Computed values

At the DFT-r2SCAN level, a (011)-oriented aragonite-type neodymium orthoborate surface (remark: 4f levels left out) shows an ionization potential (IP) of 5.7 eV.
According to DFT-r2SCAN, Au₂Ti₆N₅ (R-3m, no. 166) has a formation energy from the elements of -1.6 eV per atom.